First-principles data

1. 3C-carborundum in F-43m, #216, H on the C site, charge +1, H relaxed off the site, like an interstitial beside a vacancy, no free-carrier scattering: HSE06 (partly with r2SCAN force constants) + T-matrix and Boltzmann transport (remark: the same calculation in r2SCAN missed its lab check on dopants that give free carriers; the defect's scattering is probably a little low; may not be converged in the phonon mesh; from a small supercell, whose images affect the defect strongly) lattice thermal conductivity at 300 K for a defect concentration of 1 × 10¹⁷ cm⁻³ 538 W/m-K, κ_ph (T = 300 K, n_def = 1 × 10¹⁸ cm⁻³) 513 W/m-K, κ_L at 300 K with 1 × 10¹⁹ defects/cm³ 389 W/m-K, lattice heat conductivity for 1 × 10²⁰ defects per cubic centimetre at 300 K 185 W/m-K
2. cubic boron monoarsenide in F-43m, #216, Al in an interstitial position, charge +1, no free-carrier scattering, 1e20 defects/cm³: PBEsol (partly with r2SCAN force constants) + T-matrix and Boltzmann transport (remark: the same calculation in r2SCAN missed its lab check on dopants that give free carriers; rough, as its electronic state depends on the k-points; the force constants are rough) κ_L (300 K, massless defect, IFC perturbation only) 134 W/m-K
3. diamond cubic elemental silicon, substitutional Se atom, charge +1, 1 unpaired electron, no free-carrier scattering, 1e20 defects/cm³: PBEsol (partly with r2SCAN force constants) + T-matrix and Boltzmann transport (remark: the same calculation in r2SCAN missed its lab check on dopants that give free carriers; leaves out scattering by the defect's spin or reorientation; from a small supercell, whose images affect the defect strongly) phonon thermal conductivity at 300 K with the defect's mass mismatch but unchanged force constants 82.9 W/m-K, κ_lat at 300 K with the defect modeled as a pure force-constant perturbation 83.5 W/m-K
4. ZnInGaO4 in R3m, Pt on In's site, ordered model, charge +1, no free-carrier scattering, 1e20 defects/cm³, averaged over directions: HSE06 (partly with r2SCAN force constants) + T-matrix and Boltzmann transport (remark: the same calculation in r2SCAN missed its lab check on dopants that give free carriers; the defect's scattering is probably a little low; the real, disordered material conducts heat much less well) lattice thermal conductivity at 300 K with a boundary scattering length of 20 nm 5.49 W/m-K, lattice thermal conductivity at 300 K with a boundary scattering length of 100 nm 9.69 W/m-K, lattice thermal conductivity at 300 K with a boundary scattering length of 1000 nm 16.4 W/m-K
5. zinc-blende GaAs in F-43m, Ni on Ga's site, charge -1, 2 unpaired electrons, no free-carrier scattering, 1e20 defects/cm³: r2SCAN + T-matrix and Boltzmann transport (remark: this method missed its lab check on dopants that give free carriers; leaves out scattering by the defect's spin or reorientation) phonon thermal conductivity at 300 K with the defect's mass mismatch but unchanged force constants 42.0 W/m-K
6. bixbyite diindium trioxide, Ca on the In site, C2-symmetric In site, charge -1, no free-carrier scattering: PBEsol (partly with r2SCAN force constants) + T-matrix and Boltzmann transport (remark: the same calculation in r2SCAN missed its lab check on dopants that give free carriers; the defect's scattering is probably a little low) lattice thermal conductivity at 300 K for a defect concentration of 1 × 10¹⁷ cm⁻³ 12.8 W/m-K, κ_ph (T = 300 K, n_def = 1 × 10¹⁸ cm⁻³) 12.8 W/m-K, κ_L at 300 K with 1 × 10¹⁹ defects/cm³ 12.7 W/m-K, lattice heat conductivity for 1 × 10²⁰ defects per cubic centimetre at 300 K 12.2 W/m-K, lattice thermal conductivity (LTC) with 1 × 10^21 defects/cm^3 at T = 300 K 9.67 W/m-K
7. diamond-cubic Ge in Fd-3m, Pd on Ge's site, neutral: PBEsol (partly with r2SCAN force constants) + T-matrix and Boltzmann transport (remark: the same calculation in r2SCAN missed its lab check; the change in the bonds probably reaches beyond the atoms calculated; rough, as its electronic state depends on the k-points; the host's gap nearly or wholly closes in this functional; rough, as an atom is too loosely held to be harmonic; the force constants are rough) lattice thermal conductivity at 300 K for a defect concentration of 1 × 10¹⁷ cm⁻³ 47.9 W/m-K, κ_ph (T = 300 K, n_def = 1 × 10¹⁸ cm⁻³) 42.0 W/m-K, κ_L at 300 K with 1 × 10¹⁹ defects/cm³ 31.3 W/m-K, lattice heat conductivity for 1 × 10²⁰ defects per cubic centimetre at 300 K 14.7 W/m-K, lattice thermal conductivity (LTC) with 1 × 10^21 defects/cm^3 at T = 300 K 3.80 W/m-K
8. β-gallium sesquioxide in C2/m, #12, Li in an interstitial position, charge +1, no free-carrier scattering, 1e20 defects/cm³, averaged over directions: HSE06 (partly with r2SCAN force constants) + T-matrix and Boltzmann transport (remark: the same calculation in r2SCAN missed its lab check on dopants that give free carriers; the defect's scattering is probably a little low) lattice thermal conductivity at 300 K with a boundary scattering length of 20 nm 5.13 W/m-K, lattice thermal conductivity at 300 K with a boundary scattering length of 100 nm 7.99 W/m-K, lattice thermal conductivity at 300 K with a boundary scattering length of 1000 nm 11.9 W/m-K
9. baddeleyite-type hafnium(IV) oxide, vacancy on the O sublattice, fourfold O site, charge +2, no free-carrier scattering, 1e20 defects/cm³, averaged over directions: PBEsol (partly with r2SCAN force constants) + T-matrix and Boltzmann transport (remark: the same calculation in r2SCAN missed its lab check on dopants that give free carriers; the defect's scattering is probably a little low; the host's anharmonic force constants fit less well than usual; a lower structure may have been missed; this charge state may not be the stable one) lattice thermal conductivity at 300 K with a boundary scattering length of 20 nm 4.50 W/m-K, lattice thermal conductivity at 300 K with a boundary scattering length of 100 nm 6.66 W/m-K, lattice thermal conductivity at 300 K with a boundary scattering length of 1000 nm 9.15 W/m-K
10. beta-trisilicon tetranitride, vanadium on the Si site, charge -1, 2 unpaired electrons, no free-carrier scattering, 1e20 defects/cm³, averaged over directions: PBEsol (partly with r2SCAN force constants) + T-matrix and Boltzmann transport (remark: the same calculation in r2SCAN missed its lab check on dopants that give free carriers; the defect's scattering is probably a little low; leaves out scattering by the defect's spin or reorientation; this method makes the pure crystal's conductivity far too high) κ_lat at 300 K with the defect modeled as a pure force-constant perturbation 79.0 W/m-K
11. alpha-Al2O3 in R-3c, Ru on Al's site, charge -1, no free-carrier scattering, 1e20 defects/cm³, averaged over directions: r2SCAN + T-matrix and Boltzmann transport (remark: this method missed its lab check on dopants that give free carriers; the defect's scattering is probably a little low) κ_lat at 300 K with the defect modeled as a pure force-constant perturbation 34.2 W/m-K
12. zinc-blende InP in F-43m, Nb on In's site, charge +2, no free-carrier scattering, 1e20 defects/cm³: r2SCAN + T-matrix and Boltzmann transport (remark: this method missed its lab check on dopants that give free carriers; the defect's scattering is probably a little low) κ_lat at 300 K with the defect modeled as a pure force-constant perturbation 25.3 W/m-K
13. cubic gallium(III) antimonide, F on the Sb site, neutral, F relaxed off the site, like an interstitial beside a vacancy, 1e20 defects/cm³: PBEsol (partly with r2SCAN force constants) + T-matrix and Boltzmann transport (remark: the same calculation in r2SCAN missed its lab check; from a small supercell, whose images affect the defect strongly; the host's gap nearly or wholly closes in this functional; sensitive to a small gap between the defect's levels) lattice thermal conductivity at 300 K with a boundary scattering length of 20 nm 2.52 W/m-K, lattice thermal conductivity at 300 K with a boundary scattering length of 100 nm 4.09 W/m-K, lattice thermal conductivity at 300 K with a boundary scattering length of 1000 nm 6.51 W/m-K
14. wurtzite gallium mononitride in P6₃mc, #186, As on the N site, charge +1, 1 unpaired electron, no free-carrier scattering, 1e20 defects/cm³, averaged over directions: HSE06 (partly with r2SCAN force constants) + T-matrix and Boltzmann transport (remark: the same calculation in r2SCAN missed its lab check on dopants that give free carriers; leaves out scattering by the defect's spin or reorientation; rough, as its electronic state depends on the k-points) phonon thermal conductivity at 300 K with the defect's mass mismatch but unchanged force constants 172 W/m-K
15. wurtzite InN in P63mc, P on In's site, charge +2, no free-carrier scattering, 1e20 defects/cm³, averaged over directions: PBEsol (partly with r2SCAN force constants) + T-matrix and Boltzmann transport (remark: the same calculation in r2SCAN missed its lab check on dopants that give free carriers; the defect's scattering is probably a little low; the host's gap nearly or wholly closes in this functional) κ_lat at 300 K with the defect modeled as a pure force-constant perturbation 61.0 W/m-K
16. wurtzite zinc monoxide, Ta on the Zn site, charge +3, no free-carrier scattering, 1e20 defects/cm³, averaged over directions: PBEsol (partly with r2SCAN force constants) + T-matrix and Boltzmann transport (remark: the same calculation in r2SCAN missed its lab check on dopants that give free carriers; the defect's scattering is probably a little low) κ_lat at 300 K with the defect modeled as a pure force-constant perturbation 22.2 W/m-K
17. wurtzite beryllium monoxide in P6₃mc, #186, Si on the Be site, charge +2, no free-carrier scattering, 1e20 defects/cm³, averaged over directions: HSE06 (partly with r2SCAN force constants) + T-matrix and Boltzmann transport (remark: the same calculation in r2SCAN missed its lab check on dopants that give free carriers; the defect's scattering is probably a little low) lattice thermal conductivity at 300 K with a boundary scattering length of 20 nm 44.3 W/m-K, lattice thermal conductivity at 300 K with a boundary scattering length of 100 nm 96.0 W/m-K, lattice thermal conductivity at 300 K with a boundary scattering length of 1000 nm 158 W/m-K
18. wurtzite aluminium nitride in P6₃mc, #186, As on the Al site, neutral, averaged over directions: HSE06 (partly with r2SCAN force constants) + T-matrix and Boltzmann transport (remark: the same calculation in r2SCAN missed its lab check) lattice thermal conductivity at 300 K for a defect concentration of 1 × 10¹⁷ cm⁻³ 338 W/m-K, κ_ph (T = 300 K, n_def = 1 × 10¹⁸ cm⁻³) 322 W/m-K, κ_L at 300 K with 1 × 10¹⁹ defects/cm³ 252 W/m-K, lattice heat conductivity for 1 × 10²⁰ defects per cubic centimetre at 300 K 118 W/m-K, lattice thermal conductivity (LTC) with 1 × 10^21 defects/cm^3 at T = 300 K 36.7 W/m-K
19. zinc-blende GeSi in F-43m, #216, Mg in an interstitial position, ordered model, charge +2, no free-carrier scattering, 1e20 defects/cm³: r2SCAN + T-matrix and Boltzmann transport (remark: this method missed its lab check on dopants that give free carriers; the real, disordered material conducts heat much less well) lattice thermal conductivity at 300 K with a boundary scattering length of 20 nm 8.39 W/m-K, lattice thermal conductivity at 300 K with a boundary scattering length of 100 nm 19.6 W/m-K, lattice thermal conductivity at 300 K with a boundary scattering length of 1000 nm 45.2 W/m-K
20. cubic diamond (carbon), substitutional Li atom, neutral, 3 unpaired electrons: r2SCAN + T-matrix and Boltzmann transport (remark: this method missed its lab check; leaves out scattering by the defect's spin or reorientation; rough, as an atom is too loosely held to be harmonic) lattice thermal conductivity at 300 K for a defect concentration of 1 × 10¹⁷ cm⁻³ 2300 W/m-K, κ_ph (T = 300 K, n_def = 1 × 10¹⁸ cm⁻³) 2150 W/m-K, κ_L at 300 K with 1 × 10¹⁹ defects/cm³ 1550 W/m-K, lattice heat conductivity for 1 × 10²⁰ defects per cubic centimetre at 300 K 546 W/m-K, lattice thermal conductivity (LTC) with 1 × 10^21 defects/cm^3 at T = 300 K 111 W/m-K
21. boron nitride in F-43m, #216, O on the N site, charge +1, no free-carrier scattering, 1e20 defects/cm³: HSE06 (partly with r2SCAN force constants) + T-matrix and Boltzmann transport (remark: the same calculation in r2SCAN missed its lab check on dopants that give free carriers; the defect's scattering is probably a little low) κ_lat at 300 K with the defect modeled as a pure force-constant perturbation 741 W/m-K
22. periclase (magnesium monoxide), Ag on the Mg site, charge -1, no free-carrier scattering: HSE06 (partly with r2SCAN force constants) + T-matrix and Boltzmann transport (remark: the same calculation in r2SCAN missed its lab check on dopants that give free carriers; the defect's scattering is probably a little low) lattice thermal conductivity at 300 K for a defect concentration of 1 × 10¹⁷ cm⁻³ 54.8 W/m-K, κ_ph (T = 300 K, n_def = 1 × 10¹⁸ cm⁻³) 54.5 W/m-K, κ_L at 300 K with 1 × 10¹⁹ defects/cm³ 52.1 W/m-K, lattice heat conductivity for 1 × 10²⁰ defects per cubic centimetre at 300 K 40.5 W/m-K, lattice thermal conductivity (LTC) with 1 × 10^21 defects/cm^3 at T = 300 K 17.8 W/m-K